Calculated properties

bixbyite In2O3 (No. 206), Si-on-In substitution paired with a Mg-on-In substitution, charge +1, spin 1/2, on the In site with 6 O at a mean 2.18 Å and the In site with 6 O at a mean 2.19 Å, about C1 symmetry, nucleus: In with 6 O at 2.13 to 2.34 Å, 2.13 Å from the atom with the most spin
functional: DD-PBE0 on HSE06 geometries
remark: a lower, rearranged state exists; the isotropic part lacks core polarization
Fermi contact hyperfine parameter a of ¹¹⁵In: -124 MHz
¹¹⁵In anisotropic HF coupling A_aniso (A∥ = A_iso + 2A_aniso): -2.75 MHz